DFT results

| crystal | symmetry | system | theory | remark | electron band mass [m_0] |
|---|---|---|---|---|---|
| P4S9 | P21/c, no. 14 | -1% axial strain in the [100] direction | r2SCAN+D4 | doubtful | 1.55 |
| Ba2AlNbO6 | Fm-3m, no. 225 | under biaxial strain of +2% in the (111) plane, other dimensions fixed | DFT (r2SCAN) | doubtful: the result may have an error that comes from the set-up or the analysis | 1.16 |
| C7Br5N | Pc, no. 7 | - | HSEsol | doubtful | 3.68 |
| C5H4N2S2 | P21/m, no. 11 | - | PBEsol+D3(BJ) | - | 1.44 |
| C8H6O2 | P21/c, no. 14 | - | rVV10 | doubtful: two programs disagree under rVV10 | 2.87 |
| Sr2ZrTiO6 | P4mm | - | DFT (PBEsol) | doubtful | 0.67 |
| CdH12TeO9 | R3, no. 146 | pressure: 3 GPa | TPSS | doubtful | 1.87 |
| BaTa2O6 | C2/m, no. 12 | - | DFT (PBEsol) | - | 1.05 |
| Zr3Pt2NiGe3 | P3m1, no. 156 | - | hybrid DFT (HSE06) | - | 0.90 |
| PbZrF6 | Cmme, no. 67 | - | DFT (PBEsol) | doubtful | 2.22 |
| PbCdS2 | I-42d | - | DFT (r2SCAN) | - | 0.54 |
| CTe2 | Pnma, no. 62 | - | rVV10 | - | 0.78 |
| Mg3Cd3Se2Te4 | P3m1, no. 156 | - | DFT-LDA | - | 0.11 |
| NbIrSi | F-43m, no. 216 | - | DFT-LDA | - | 0.18 |
| ordered AlP0.2As0.8 | Imm2, no. 44 | - | DFT (r2SCAN) | doubtful | 0.32 |
| beta-acetonitrile (C2H3N) | Cmc21, no. 36 | - | rVV10 | - | 1.19 |